DFT results

According to r²SCAN, Li2PdH2 (I4/mmm) has an electron-phonon resistivity at 300 K of 10.8 μΩ cm.